Compound	Space group	Functional	Remark	Result
CoO2	Pnnm	r2SCAN+rVV10	-	maximum on-site magnetic moment 0.55 Bohr magnetons; magnetization 0.46 T; magnitude of the spin polarisation P at the Fermi energy 100 %; energy gain of the FM state over the most stable alternative spin configuration 41 meV per magnetic atom
MoMn3B4	Pm	GGA-PBE	-	maximum on-site magnetic moment 2.04 Bohr magnetons; magnetization 0.99 T; magnitude of the spin polarisation P at the Fermi energy 31 %; energy gain of the FM state over the most stable alternative spin configuration 30 meV per magnetic atom
KCo4O8	R3m	r²SCAN	the magnetic order is undecided	maximum on-site magnetic moment 0.90 Bohr magnetons; magnetization 0.07 T; magnitude of the spin polarisation P at the Fermi energy 100 %; energy gain of the FM state over the most stable alternative spin configuration -14 meV per magnetic atom
KBa2Mn2Bi5	Cmcm	r²SCAN	-	maximum on-site magnetic moment 4.35 Bohr magnetons; magnetization 0.00 T; magnitude of the spin polarisation P at the Fermi energy 0.0 %; energy gain of the FM state over the most stable alternative spin configuration -239 meV per magnetic atom
Na2RuO3	C2/m	r²SCAN	-	maximum on-site magnetic moment 1.11 Bohr magnetons; magnetization 0.00 T; energy gain of the FM state over the most stable alternative spin configuration -21 meV per magnetic atom
Ca2CoRuO6	R-3	r2SCAN+rVV10	-	maximum on-site magnetic moment 1.49 Bohr magnetons; magnetization 0.33 T; energy gain of the FM state over the most stable alternative spin configuration 12 meV per magnetic atom
LaCr2Si2C	P4/mmm	r²SCAN	-	maximum on-site magnetic moment 1.54 Bohr magnetons; magnetization 0.00 T; magnitude of the spin polarisation P at the Fermi energy 0.0 %; energy gain of the FM state over the most stable alternative spin configuration -11 meV per magnetic atom
EuGe	Cmcm	r2SCAN+rVV10	-	maximum on-site magnetic moment 6.82 Bohr magnetons; magnetization 1.63 T; magnitude of the spin polarisation P at the Fermi energy 83 %; energy gain of the FM state over the most stable alternative spin configuration 21 meV per magnetic atom